{"formula": "GaAlIn2Se4", "sg": "P1", "case": "biaxially strained by +0.8% in the (001) plane", "xc": "PBEsol", "E(ε) − E(0) [meV atom⁻¹]": 0.677, "avg. in-plane stress (+ = tension) [GPa]": 0.512}
{"formula": "CdZnMg2Te4", "sg": "Pm", "case": "under biaxial strain of +2.4% in the (001) plane, other dimensions fixed", "xc": "OFR2", "E(ε) − E(0) [meV atom⁻¹]": 9.503, "avg. in-plane stress (+ = tension) [GPa]": 2.095}
{"formula": "Rb2NaP", "sg": "P63/mmc", "case": "+1.5% biaxial strain in the (0001) plane", "xc": "PET-OMAD-S (machine-learned potential)", "E(ε) − E(0) [meV atom⁻¹]": 1.375, "avg. in-plane stress (+ = tension) [GPa]": 0.398}
{"formula": "ZnCu2GeS3Te", "sg": "Cm", "case": "+4.5% [001]/[010] shear strain", "xc": "r2SCAN", "E(ε) − E(0) [meV atom⁻¹]": 4.959, "stress in shear [GPa]": 1.722}
{"formula": "ZnSn2PbS4", "sg": "Cm", "case": "biaxially strained by +1.5% in the (100) plane", "xc": "PBEsol", "E(ε) − E(0) [meV atom⁻¹]": 1.763, "avg. in-plane stress (+ = tension) [GPa]": 0.771}
{"formula": "MgLuNO", "sg": "P4/mmm", "case": "under biaxial strain of +3% in the (110) plane, other dimensions fixed", "xc": "r2SCAN", "E(ε) − E(0) [meV atom⁻¹]": 26.53, "avg. in-plane stress (+ = tension) [GPa]": 10.97}
{"formula": "33R-SiC", "case": "under biaxial strain of +1% in the (11-20) plane, other dimensions fixed", "xc": "PBEsol", "E(ε) − E(0) [meV atom⁻¹]": 3.663, "avg. in-plane stress (+ = tension) [GPa]": 5.571}
{"formula": "TaCo2Ga", "sg": "Fm-3m", "case": "-3.6% biaxial strain in the (001) plane", "xc": "PET-OMat-S (machine-learned potential)", "E(ε) − E(0) [meV atom⁻¹]": 8.995, "avg. in-plane stress (+ = tension) [GPa]": -0.728}
{"formula": "RhZnScO4", "sg": "Imma", "case": "under biaxial strain of +1.5% in the (100) plane, other dimensions fixed", "xc": "MACE-MPA-0 (machine-learned potential)", "E(ε) − E(0) [meV atom⁻¹]": 5.410, "avg. in-plane stress (+ = tension) [GPa]": 4.742}
{"formula": "Ge5SSeTe3", "sg": "Cm", "case": "-1% biaxial strain in the (001) plane", "xc": "r²SCAN+SOC", "E(ε) − E(0) [meV atom⁻¹]": 0.867, "avg. in-plane stress (+ = tension) [GPa]": -0.547}
{"formula": "InLiNa2Br2Cl4", "sg": "P1", "case": "uniaxial [100] strain of -1.6%", "xc": "PET-OMat-S (machine-learned potential)", "E(ε) − E(0) [meV atom⁻¹]": 0.616, "uniaxial stress (tension positive) [GPa]": -0.444}
{"formula": "Rb4HClBr2", "sg": "P2/m", "case": "uniaxial [001] strain of -2%", "xc": "r²SCAN+D4", "E(ε) − E(0) [meV atom⁻¹]": 0.672, "uniaxial stress (tension positive) [GPa]": -0.286}